First-principles data

- one carbon atom incorporated on the aluminum sublattice in the outermost plane of the aluminum-terminated (100) face of NiAl, C relaxes off the site: RPBE on rescaled rev-vdW-DF2 geometries (remark: the same calculation in rev-vdW-DF2 missed its lab check on pure metals; reference state: a host atom moved far off its site; reference state: metastable, as a structure with a displaced host atom lies lower) ΔE_seg (this site minus the equivalent site at 5.7 Å depth) -2.59 eV
- Ti [P63/mmc], Ga_Ti at the (0001) I2 stacking fault: PBEsol on r²SCAN geometries (remark: not checked against measurements) E_seg at the site nearest the fault plane, negative for binding -0.248 eV